gaseous Mo(OH)4, name: tetrahydroxomolybdenum / binary-encounter-Bethe (BEB) theory on Hartree-Fock orbitals with an ωB97M-V threshold (remark: not checked against measurements; Hartree-Fock's electronic state may differ from DFT's) / 10 eV total electron ionisation (EI) cross-section: 0.125 Å² / 12 eV total electron ionisation (EI) cross-section: 0.270 Å² / 15 eV total electron ionisation (EI) cross-section: 0.805 Å² / 20 eV total electron ionisation (EI) cross-section: 2.80 Å² / 30 eV total electron ionisation (EI) cross-section: 6.27 Å² / 50 eV total electron ionisation (EI) cross-section: 9.57 Å²
(111) surface of silicon with every outermost atom terminated by a single hydrogen atom, etch step (*Si)3Si• + CF4(g) → (*Si)3SiF + CF3(g) (the dangling bond taking F from CF4), 1.15 nm² slab model / HSE06-D3(BJ)//r²SCAN+rVV10 (remark: not checked against measurements) / binding energy of the reactant to the surface (negative if bound): -0.12 eV / ΔE (separated reactants → separated products): -0.14 eV / ΔE (separated reactants → adsorbed products): -0.29 eV / energy required to desorb the volatile reaction product: 0.14 eV
amorphous Al2O3 with 7.2 OH groups/nm², intact adsorbed CH2F2, adsorbed at a surface density of 0.90 × 10¹⁴ per cm² / r²SCAN on r²SCAN+rVV10 geometries (remark: one small patch, and a learned potential made the glass; the surface is metastable, as it has a lower form) / vacuum level with the adsorbate relative to that of the adsorbate-free surface: -0.39 eV
In-Ga-O in the amorphous phase (In:Ga at. ratio 3:1), Ga atom (bonded to 4 O; 3.69 Å from the defect) at interstitial H (charge -1; as a hydroxyl; nearest metals In at 2.7 Å, In at 2.7 Å, In at 2.7 Å, Ga at 2.8 Å and In at 3.2 Å) / r2SCAN (remark: such values missed their lab check; a learned potential made the glass; metals trap two of the electrons, and in HSE06 such forms are almost never as stable as charge +1; includes a lasting rearrangement of the glass) / ⁷¹Ga NMR quadrupolar coupling parameter C_Q: 11.6 MHz / asymmetry parameter of the nuclear quadrupole interaction: 0.48